r2SCAN meta-GGA run on Be2Cd2Zn3S7 in Cm, #8, neutral zinc on the beryllium site (Zn_Be) (site 1 of 2), 42-atom cell finished: mean outward shift of the defect site's first shell of neighbours = 0.167 Å, largest shift of a host atom = 0.179 Å